Simulation summary

amorphous In-Ga oxide (In:Ga = 3:1), O atom (neighbours Ga at 1.91 Å (which has 5 O), In at 2.09 Å (5 O), In at 2.35 Å (6 O), In at 2.40 Å (6 O); 2.88 Å from the defect) at an O vacancy (charge +2; the missing O was bonded to 2 In and 1 Ga; nearest metals In at 2.1 Å, Ga at 2.4 Å, In at 2.8 Å, In at 3.1 Å and In at 3.5 Å), 1 eV broadening, energy scale calibrated to ZnO's measured peak by LAK with a full core hole on r2SCAN geometries (remark: such values missed their lab check; a learned potential made the glass; includes a lasting rearrangement of the glass) → oxygen K-edge absorption peak energy (5th of 5 peaks) 544.9 eV
the reaction Al(N(CH3)2)2(Me-amd)* → Al(N(CH3)2)2* + Me-amd* on Al/Sc-terminated Al3Sc(111), Me-amd: N,N'-dimethylacetamidinate by optB88-vdW//rev-vdW-DF2 (remark: the same calculation in rev-vdW-DF2 missed its lab check) → E<sub>a</sub> from the adsorbed reactant 0.33 eV, E<sub>TS</sub> − E(gas-phase reactant) -1.61 eV
the gas-phase ligand exchange Pt(MeCp)(CH3)3 + AlCl3 → Pt(CH3)3Cl + Al(MeCp)Cl2 by PW6B95-D3(BJ)//ωB97X-D3(BJ) (remark: not checked against measurements) → ΔH<sub>TS</sub> (298 K, singlet, step 1 of 2, vs. separated reactants) -33.3 kJ/mol
bare Ru(0001), ordered monolayer of the phosphonic acid C12H11O3P (R-PO(OH)2 → RPO3H* + ½ H2, R = biphenyl-4-yl) by optB88-vdW on rev-vdW-DF2 geometries (remark: this kind of calculation missed its lab check) → energetically most favorable coverage on a per-molecule basis (out of 3.17, 3.97 and 4.54) 3.97 molecules/nm²
wurtzite ZnO doped with 8.33% Cd on the cation sites, zero stress, one Zn<sub>44</sub>Cd<sub>4</sub>O<sub>48</sub> special quasirandom structure (SQS) by r2SCAN+rVV10 (remark: not checked against measurements) → a-axis lattice constant 3.257 Å, lattice parameter c 5.233 Å
reaction W(CO)<sub>5</sub>(N<sub>2</sub>)(g) → W(CO)<sub>5</sub>(g) + N<sub>2</sub>(g) by B2GP-PLYP-D3(BJ)//ωB97X-D3(BJ) (remark: not checked against measurements) → energy required to break the bond at T = 0 K 1.12 eV
Σ11 (332)[1-10] symmetric tilt grain boundary in diamond-cubic C by HSE06 (remark: not checked against measurements) → γ<sub>GB</sub> 2.403 J/m²
gas-phase reaction HfCl4 + Si(NH2)(OSiH3)3 → Hf(NHSi(OSiH3)3)Cl3 + HCl, second reactant: a molecular model of an amino group on oxide; surface modeled: silicon oxynitride by collision-limit rate theory on PBE0-D3(BJ)//ωB97X-D3(BJ) (remark: not checked against measurements; no saddle was found, and the real rate may be far lower; the pair has a much lower bound form, so the molecule may stay on the site instead; the new group bends back onto the metal, which a surface may not allow; a second search found a slower path, over a saddle) → log10 k<sub>∞</sub> at 100 °C (upper limit, k<sub>∞</sub> in cm³ molecule⁻¹ s⁻¹) -16.1, log10 k<sub>∞</sub> at 200 °C (upper limit, k<sub>∞</sub> in cm³ molecule⁻¹ s⁻¹) -15.3, log10 k<sub>∞</sub> at 300 °C (upper limit, k<sub>∞</sub> in cm³ molecule⁻¹ s⁻¹) -14.7, log10 k<sub>∞</sub> at 400 °C (upper limit, k<sub>∞</sub> in cm³ molecule⁻¹ s⁻¹) -14.3
Si(111), with one H on each top Si atom, etch step (*Si)3SiBr + Br2(g) → (*Si)2SiBr2 + *SiBr (Br2 breaking the Si-Si back bond), 1.15 nm² cell by r2SCAN+rVV10 (remark: this method missed its lab check on barriers; a lower path may exist) → activation barrier relative to the adsorbed reactants 1.37 eV, transition-state energy minus the sum of the isolated reactant energies 1.08 eV, reverse activation barrier measured from an intermediate state 0.28 eV, overall activation barrier ΔE‡ (largest uphill difference between any state and a subsequent one) 1.37 eV
reaction Rh(EtCp)(chd)(g) + 13/2 N2H4(g) → Rh(s) + 13 HCN(g) + 15 H2(g), chd: 1,3-cyclohexadiene by CCSD(T) with measured sublimation enthalpies → reaction enthalpy ΔH at T = 298 K 9.27 eV
rs-Al<sub>0.83</sub>Sc<sub>0.17</sub>N with 8.33 cation% Ga, zero stress, one Al<sub>36</sub>Sc<sub>8</sub>Ga<sub>4</sub>N<sub>48</sub> special quasirandom structure (SQS) by HSE06 on r2SCAN+rVV10 geometries (remark: the same calculation in r2SCAN+rVV10 missed its lab check) → relative energy with respect to the wurtzite phase 259.6 meV per formula unit
otherwise H-covered 4H-SiC(11-20), reaction NH2* → NH* + H* (decomposition of an adsorbed fragment; the group's H moves to a surface C atom that is bonded to its site) at two bonded surface atoms (Si-NH2 and bare C), 1.07 nm² cell by r2SCAN+rVV10 → H-C internuclear distance across the new bond in the optimized product structure 1.10 Å
formation of HF and Si(OH)<sub>3</sub>(OSiH<sub>3</sub>) from H<sub>2</sub>O and SiF(OH)<sub>2</sub>(OSiH<sub>3</sub>) in aqueous solution, un-ionized molecules at 1 M in pure water, without explicit solvation by DLPNO-CCSD(T)/CBS//B3LYP-D4 plus ωB97M-V/SMD solvation (remark: checked against only a few measurements; the continuum hydrates HF too weakly) → reaction free energy at 25 °C 34.0 kJ/mol
sapphire (Al<sub>2</sub>O<sub>3</sub>), C<sub>i</sub>, charge +3, spin 1/2, about C1 symmetry, nucleus: Al with 6 O at 1.75 to 2.17 Å, 2.43 Å from the atom with the most spin by PBEsol on HSE06 geometries (remark: a lower, rearranged state exists) → ²⁷Al quadrupolar coupling constant 4.09 MHz, Voronoi spin population of the atom 0.008 electrons
a Si dangling bond (backed by three O) near the interface of SiO2 on the polar faces of 4H-SiC, 4.6 Å into the amorphous SiO2 from interface 1, the Si face, (0001), of 4H-SiC against SiO2, total charge 0, reaction: Si-Cl + H2O → Si-OH + HCl by HISS (remark: one path at one site in one model; the bonds that change differ from those named; an end point may not be fully relaxed; the path dips below its end; the products have a lower arrangement; not checked against measurements) → E<sub>final</sub> − [E(isolated neutral passivated site) + E(H<sub>2</sub>O, gas)] -0.07 eV
amorphous HfO<sub>2</sub> with 6.7 OH per 100 Å² of surface, pyrrole adsorbed, A = 1.19 nm², P = 10 Pa by transition-state theory on r2SCAN+rVV10 (remark: not checked against measurements; one patch of a glass that a learned potential made) → log10 of the equilibrium site occupancy (fraction of sites) by the intact molecule at 250 °C, neglecting reactions -4.8
amorphous SiO<sub>2</sub> with 4.1 OH per 100 Å² of surface, reaction Ru(PhEt)(Et-chd) → Ru(PhEt)* + Et-chd (Ru(PhEt)(Et-chd) = (1-ethyl-1,4-cyclohexadiene)(ethylbenzene)ruthenium) at a full inhibitor layer of trimethoxy(propyl)silane (bound by Si(nPr)(OMe)3 + H* → SiC5H13O2* + CH4O; 2.8 per nm²), less one molecule per cell,, A = 1.45 nm², P = 10 Pa by transition-state theory on HSE06-D3(BJ)//r2SCAN+rVV10 (remark: not checked against measurements; no saddle was found; one patch of a glass that a learned potential made; the products lie above the transition state; the slab has a lower form; with estimated vibrations) → log10(r<sub>net</sub> / s⁻¹) per site at 150 °C, competing reactions neglected -25.0, log10(r<sub>net</sub> / s⁻¹) per site at 250 °C, competing reactions neglected -19.4, log10(r<sub>net</sub> / s⁻¹) per site at 350 °C, competing reactions neglected -15.6
interstitial O in a-InGaZnO<sub>4</sub> cooled at a rate of 270 K ps⁻¹, peroxide configuration when the defect charge is 0, one O coordinated by two Zn (1.94, 1.98 Å), the other by Zn (1.93 Å) and In (2.15 Å) by HSE06 (remark: a learned potential made the glass; not checked against measurements, and a related check on crystals missed; the RPA puts such levels lower in energy; one site in one model) → transition level ε(0/2-) measured down from the CBM 0.70 eV
H⁺ release from aqueous [Te(OH)<sub>3</sub>(H<sub>2</sub>O)<sub>2</sub>]⁺ with elimination of H<sub>2</sub>O to form dissolved [TeO(OH)<sub>2</sub>(H<sub>2</sub>O)] by LC-ωPBE-D3(BJ)/SMD//B3LYP-D4 with no outer waters and a literature proton hydration energy (remark: the same calculation in ωB97M-V/SMD missed its lab check; the method's mean absolute error on like measurements is 4.1 log units) → acid ionization constant (pK_a) at 25 °C 1.9
surface reaction CH<sub>3</sub>CH(CH<sub>3</sub>)O(ads) → CH<sub>3</sub>C(CH<sub>3</sub>)O(ads) + H(ads) on C49-TiSi<sub>2</sub>(021) with Si termination (lattice parameters a < c < b) by RPBE//rev-vdW-DF2 → E<sub>a</sub> from the adsorbed reactant 1.56 eV
a-InGaZnO (In:Ga:Zn = 2:1:2), Ga atom (bonded to 4 O; 3.71 Å from the defect) at an O vacancy holding one H (charge +1; as H on metal; the missing O was bonded to 2 In, 1 Ga and 1 Zn; nearest metals Zn at 1.9 Å, In at 2.2 Å, Ga at 2.4 Å, In at 2.6 Å and Zn at 3.1 Å) by LAK on r2SCAN geometries (remark: such values missed their lab check; a learned potential made the glass) → ⁷¹Ga quadrupolar coupling constant C_Q 10.2 MHz
hexagonal Ti<sub>5</sub>Si<sub>3</sub> in #193, Pt diffusion via vacancies, replacing titanium, with a titanium-site vacancy as its partner by PBEsol on r2SCAN geometries (remark: the same calculation in r2SCAN missed its lab check; a lower electronic state may exist) → diffusion activation energy at constant vacancy concentration 2.29 eV
hexagonal MoP in #187, freestanding 1.75 nm (0001) film, 11 atomic layers, Mo-terminated on both sides, ordered F adlayer of 5.5 atoms/nm² on the top surface, T = 300 K, transport along [1-100] by PBEsol + non-self-consistent spin-orbit coupling on rescaled r2SCAN geometries (remark: not checked against measurements) → ballistic electrical conductance per unit transverse length 13.8 G₀/nm, Sharvin conductance per unit area 0.614 ×10¹⁵ S/m², Sharvin conductance per unit area relative to the bulk value 0.991, conductivity relative to bulk at the same constant relaxation time 0.587, fraction of the adsorbate-free film's ballistic conductance along the same lattice direction 0.989
gas-phase dissociation RhMe(CO) → RhMe + CO by r2SCAN-D4//ωB97X-D3(BJ) (remark: not checked against measurements; a ground state's spin is unsure) → energy required to break the bond at T = 0 K 2.46 eV
AlN, Na<sub>Al</sub>, 1×10²⁰ cm⁻³ of defects in the -2 charge state, neglecting phonon-carrier scattering by HSE06 (partly with r2SCAN force constants) + T-matrix and Boltzmann transport (remark: the same calculation in r2SCAN missed its lab check on dopants that give free carriers; the defect's scattering is probably a little low) → mean phonon scattering rate at 2 THz due solely to defect-induced IFC changes 0.53 ns⁻¹, mean phonon scattering rate at 3 THz due solely to defect-induced IFC changes 3.1 ns⁻¹, mean phonon scattering rate at 4 THz due solely to defect-induced IFC changes 16 ns⁻¹, mean phonon scattering rate at 6 THz due solely to defect-induced IFC changes 190 ns⁻¹, mean phonon scattering rate at 8 THz due solely to defect-induced IFC changes 120 ns⁻¹, mean phonon scattering rate at 12 THz due solely to defect-induced IFC changes 120 ns⁻¹
2H-MoSe2 (P63/mmc) with As on 1.56% of the Se sites (5.0×10²⁰ cm⁻³), bulk layered crystal, periodic array of neutral dopants, at the undoped r2SCAN+rVV10 lattice, no spin-orbit coupling by TASK on r2SCAN+rVV10 geometries (remark: not checked against measurements) → energy of the conduction valley at 0.25 of the way from K to H relative to the band edge (undoped host) 0.033 eV, change on doping in the energy of the conduction valley at 0.25 of the way from K to H relative to the band edge -0.001 eV, depth of the valence valley at K below the valence band edge (undoped host) 0.330 eV, change on doping in the depth of the valence valley at K below the valence band edge -0.034 eV
TS2 for cleavage of the Si–N bond of Si(OH)<sub>2</sub>F–NHSiH<sub>3</sub> (silicon nitride cluster model) by aqueous HF, 3 further explicit waters, etchant at 1 mol/L, associative path; at this point: H transfer by ωB97M-V/SMD//B3LYP-D4 → bond order (Wiberg) of the Si–N linkage to the departing fragment 0.61, IAO partial charge of the central Si 1.92 e, intrinsic atomic orbital (IAO) charge of the departing nitrogen -1.10 e
the Σ3 (552)/(112)[1-10] asymmetric tilt grain boundary in bcc Fe by r2SCAN (remark: this method missed its lab check; r2SCAN probably overstates its magnetism) → γ<sub>GB</sub> 1.232 J/m², excess volume normalized by grain boundary area 0.24 Å
N-for-O substitution in amorphous In-Zn oxide with 1 In to every 2 Zn, O site, d(Zn–O) = 1.86, 1.90, 1.90 Å in the defect-free cell by r2SCAN (remark: a learned potential made the glass; not checked against measurements, and a related check on crystals missed; the RPA puts such levels lower in energy; one site in one model) → transition level ε(1+/1-) measured down from the CBM 0.23 eV
vapor-phase conversion of SiF<sub>4</sub> and AlH(CH<sub>3</sub>)<sub>2</sub> into SiHF<sub>3</sub> and Al(CH<sub>3</sub>)<sub>2</sub>F by exchange of ligands by transition-state theory with Eckart tunneling on r2SCAN-D4//ωB97X-D3(BJ) (remark: not checked against measurements; overstated, as the saddle lies below the reactants) → log₁₀ of the second-order rate constant (cm³ molecule⁻¹ s⁻¹) in the infinite-pressure limit at 100 °C -11.7, log₁₀ of the second-order rate constant (cm³ molecule⁻¹ s⁻¹) in the infinite-pressure limit at 200 °C -12.3, log₁₀ of the second-order rate constant (cm³ molecule⁻¹ s⁻¹) in the infinite-pressure limit at 300 °C -12.6, log₁₀ of the second-order rate constant (cm³ molecule⁻¹ s⁻¹) in the infinite-pressure limit at 400 °C -12.8
2H-WS<sub>2</sub>, Ta<sub>i</sub>, best-case growth conditions for incorporation, μ_Ta = -1.08 eV with the elemental standard state as zero by r2SCAN+rVV10 with HSE06 band edges (remark: a lower state may be missing; an unsure finite-size correction; not checked against measurements) → defect formation energy ΔH<sub>D</sub>,q (q = +4, E<sub>F</sub> = E<sub>V</sub>) 4.55 eV
tetragonal (P4mm) PbTiO<sub>3</sub>(001) sandwiched between VO<sub>2</sub>-terminated SrVO<sub>3</sub>(001) electrodes under short-circuit conditions, 17 cation planes thick, ending in PbO, cubic perovskite SrVO3 strained to fit the film, abrupt single-domain model, planes counted from the interface that the polarization points away from by r2SCAN+rVV10 (remark: not checked against measurements) → DOS(E<sub>F</sub>) of cation plane 7 1.8e-05 per eV per cation, DOS(E<sub>F</sub>) of cation plane 8 9.7e-05 per eV per cation, DOS(E<sub>F</sub>) of cation plane 9 0.00016 per eV per cation, DOS(E<sub>F</sub>) of cation plane 10 0.0077 per eV per cation, DOS(E<sub>F</sub>) of cation plane 11 0.0012 per eV per cation, DOS(E<sub>F</sub>) of cation plane 12 0.14 per eV per cation